DFT results

Task: estimate the PBEsol+DMFT result for orthorhombic MnNiGe.
Answer: largest lasting moment of a d shell in the paramagnet 3.138 μB and largest instantaneous moment of a d shell 3.380 μB